DFT results

According to transition-state theory on HSE06-D3(BJ)//r²SCAN+rVV10, the reaction Ru(PhEt)(Et-chd) → Ru(PhEt)* + Et-chd (Ru(PhEt)(Et-chd) = (1-ethyl-1,4-cyclohexadiene)(ethylbenzene)ruthenium) at a full inhibitor layer of acetic acid (bound by AcOH + OH* → C2H3O2* + H2O; 3.4 per nm²) on amorphous SiO$_2$ surface bearing 4.1 OH groups per nm² (1.45 nm² cell, gas at 10 Pa) (remark: not checked against measurements; from a constrained structure, not a true saddle; one patch of a glass that a learned potential made; the constraint may raise the top; the slab has a lower form; the true top may be higher; with estimated vibrations) has a log10 k$_{fwd}$ (k$_{fwd}$ in s⁻¹, adsorbed reactant) at 250 °C of -16.0.

According to optB88-vdW//rev-vdW-DF2, the decomposition of adsorbed cyclo[CH(SiI)CHCHCHCH] to adsorbed cyclo[CH(Si)CHCHCHCH] and adsorbed I on Si-terminated PtSi(011) (cell axes b < a < c) (remark: not checked against measurements) has a ΔE$_{rxn}$ (species adsorbed separately) of -0.11 eV.

At the r²SCAN+rVV10 level, the reaction Si-CH3 + H2 → Si-H + CH4 of one molecule with one Si-CH3 bond in organosilicate glass (SiCOH) with one methyl group to each Si (modelled as Si22C22O33H66) (at one 1.85 Å bond picked for a low product, with the attacked Si bonded to 3 O and 1 C, and the leaving C to 3 H and 1 Si at angles of 110°, 110° and 113° to the bond, at the transition state) (remark: the glass is a bond-switching model; other bonds change too) shows an imaginary wavenumber ν̃‡ with the spectator glass atoms fixed of 1235 cm⁻¹, a distance of the departing carbon atom from the attacked silicon atom of 2.18 Å, a d(Si–H) between the attacked atom and the attacking atom from the molecule of 1.68 Å, a distance between the attacking H of the molecule and the transferred H of 1.14 Å and a leaving C–transferred H separation of 1.34 Å.

At the DFT-HSE06 level, the O-site N dopant in a-InGaZnO$_4$ (3 K/ps quench) (at an O site originally bonded to Ga at 1.84 Å, In at 2.06 Å, In at 2.12 Å) (remark: a learned potential made the glass; not checked against measurements, and a related check on crystals missed; a single hole may be bound too weakly; one site in one model) shows an effective correlation energy U_eff of 0.25 eV.

At the BEEF-vdW on rescaled rev-vdW-DF2 geometries level, the Ag_Co defect 3.0 Å beneath the Co/Si-terminated (100) surface of CoSi (remark: the same calculation in rev-vdW-DF2 missed its lab check on pure metals; the clean slab may be magnetic) shows an Ag-on-Co substitutional formation energy E$_{form}$ with chemical potentials from the elemental solids (Co ferromagnetic) of 2.83 eV.

According to CCSD(T)//ωB97X-D3(BJ), the gas-phase dissociative electron attachment e⁻ + HfCl2(OH) → HfCl2⁻ + OH (remark: not checked against measurements) has a thermochemical onset at 0 K of 4.31 eV.

According to RPBE + dilute-defect thermodynamics, orthorhombic scandium monosilicide in #63 (0.2 at.% excess Sc) (remark: the same calculation in r2SCAN missed its lab check on diffusion in compounds) has a Q$_{eff}$ for Sc vacancy-mediated diffusion, ∥ b, 300 °C (E$_f$ + E$_m$) of 6.15 eV, an effective activation energy for diffusion along b via the Sc antisite-vacancy pair at 300 °C (formation + migration) of 3.45 eV and a sum of effective formation and migration energies for Sc interstitial diffusion along b at 300 °C of 5.52 eV.

At the rev-vdW-DF2 level, Ti(C2H5)I3 adsorbed on Al-terminated γ-TiAl(110) shows a d_C–C of the adsorbed species of 1.54 Å and a longest titanium-iodine bond length in the adsorbate of 2.93 Å.

At the DFT-r2SCAN level, a Ga atom (bonded to 4 O; 2.41 Å from the defect) at interstitial H (charge -1; as a hydroxyl; nearest metals Ga at 2.4 Å, In at 2.6 Å, Ga at 2.9 Å, Ga at 3.0 Å and Ga at 3.1 Å) in indium gallium oxide (amorphous, 1 In per 1 Ga) (remark: not checked against measurements; a learned potential made the glass; metals trap two of the electrons, and in HSE06 such forms are almost never as stable as charge +1; includes a lasting rearrangement of the glass; without the cell's charged background, about 0.2 eV higher per unit of positive charge; with the core hole its sign may differ) shows a Ga 1s binding energy shift without final-state effects, relative to the Ga average in the defect-free film of 0.04 eV and a ΔE$_B$(Ga 1s, initial state) with respect to the same site in the defect-free cell of -0.19 eV.

At the rev-vdW-DF2 level, Nb(110) with one Nb atom 2.2 Å below the surface replaced by Hf (remark: this method missed its lab check on pure metals) shows a ΔE$_{sub}$ (Hf from Hf(s), Nb to Nb(s)) of 0.23 eV and an E$_{seg}$ (vs. equivalent site 4.6 Å deep, negative when this site is preferred) of 0.01 eV.

At the r²SCAN+rVV10 level, WOCl$_4$ precursor or reactant on a fluorinated α-Al$_2$O$_3$(0001) surface with 15.3 bridging fluorine atoms per nm² (coverage 0.73 per nm², intact) shows a substrate deformation energy E$_{def}$,sub of 0.00 eV, a distortion energy of the adsorbate, E$_{dist}$,ads of 0.00 eV, an adsorbate-surface interaction energy E$_{int}$ at the adsorbed geometry of -0.47 eV, a nonlocal correlation contribution to the adsorption energy (dispersion) of -0.36 eV, a ZPE change on adsorption of 0.01 eV and a highest harmonic vibrational frequency of the adsorbate of 1061 cm⁻¹.

At the r²SCAN+rVV10 level, one Ru adatom on strained Ir(111) (ε$_{xx}$ = ε$_{yy}$ = +3%) (remark: not checked against measurements; functionals disagree on its spin) shows a lowest hopping diffusion barrier of 0.411 eV.

At the r²SCAN+rVV10 level, a gain peak (mostly the Ge-H stretch of GeH bonded to two Ge) in the infrared difference spectrum (after less before, reacting groups only, field normal to the surface, 20 cm-1 line width) of the step GeH3* → GeH* + H2(g) (at two bonded surface atoms (Ge-GeH3 and Ge-H)) on H-terminated Si(110) (apart from the reaction site) (1.3 nm² cell) (remark: not checked against measurements; this method's intensities are noisy on Si and Ge, and weak ones by twofold or more; the product may have lower forms) shows an increase in infrared intensity per cell (equivalent single line of the same height) of 1.0 km/mol.

At the r²SCAN+rVV10 level, wurtzite AlN with Y on 25% of the cation sites, with the dopants confined to every second basal plane (stress-free, Al36Y12N48 cell) shows a v$_L$ along c at constant D of 8.78 km s⁻¹.

At the DFT-HSE06 level, the Ca$_\text{Al}$ defect in aluminum arsenide (remark: not checked against measurements) shows an emission bandwidth at 300 K for electron capture by a center of charge 0 of 0.35 eV.

According to harmonic transition-state theory on r²SCAN+rVV10//rev-vdW-DF2, the bond-breaking step SiH$_4$* → SiH$_3$* + hydrogen adatom on molybdenum (110) with a preadsorbed (CH$_3$)$_3$CN density of 2.9 nm⁻² (1.75 nm² cell) (remark: the same calculation in rev-vdW-DF2 missed its lab check on clean surfaces' barriers; an adsorbed state may be short-lived) has a log10 of the reverse rate coefficient in s⁻¹ per surface site at 300 °C, for unit coverages of the reacting species of 7.0.

At the PBE0-D3(BJ)/SMD//B3LYP-D4 level, the aqueous cleavage of the Si-O bond of Si(OH)3-OB(OH)3⁻ (a cluster model of borosilicate glass) by F⁻ (3 further explicit waters, etchant at 1 mol/L, an alternative to the lowest path found, associative path) (remark: this method missed its lab check; continuum solvation is poor at so high a charge) shows an overall free-energy barrier ΔG‡ (25 °C, largest climb from the reactants or any earlier minimum) of 85.4 kJ/mol.

According to ωB97X-D3(BJ), the gas-phase oxidative addition RhCp(CO) + SiH4 → RhH(SiH3)Cp(CO) has a charge on the rhodium centre in the product by Hirshfeld partitioning of 0.24 e.

According to DFT-r2SCAN, Cl substituting for Al at the Σ9 (221)[1$\bar{1}$0] symmetric tilt grain boundary in CsCl-type NiAl (substituting on the most compressed Al site, one solute atom per 0.74 nm²) (remark: not checked against measurements) has an energy change on moving the solute from a substitutional site in bulk NiAl to the segregation site of -0.82 eV.

At the ωB97M-V//ωB97X-D3(BJ) level, gaseous HfCl3(OEt) (name: trichloro(ethoxo)hafnium) shows an energy of the relaxed cation relative to the cation at the neutral geometry of -0.70 eV.

At the RPBE level, the Σ11 (332)[1-10] symmetric tilt grain boundary in rock-salt TaC (remark: not checked against measurements; a lower structure may exist) shows a work of separation (W$_{sep}$) of 4.45 J m⁻².

At the CCSD(T)//ωB97X-D3(BJ) level, gaseous NHF2 (name: difluoroamine) shows an ionisation energy (vertical) of 12.31 eV.

At the PBEsol on r²SCAN geometries level, substitutional Ge on the N site at the (10$\bar{1}$0) IDB* in hexagonal gallium nitride in #186 (charge -1) (remark: not checked against measurements) shows a ΔE$_{seg}$ (site adjacent to the fault plane, nearest position, negative = segregation favored) of 0.175 eV and a minimum segregation energy among sites near the fault, negative if attractive of -0.012 eV.

At the RPBE//r²SCAN+rVV10 level, the reaction Hf(py)* + pyridine(g) → Hf(py)2* (py = pyridine) at a top Hf atom (originally bonded to 6 F) on amorphous form of HfF$_4$ (1.39 nm² cell) (remark: not checked against measurements; a state may be metastable; one site of one small amorphous model) shows a ligand-uptake reaction energy of 0.22 eV.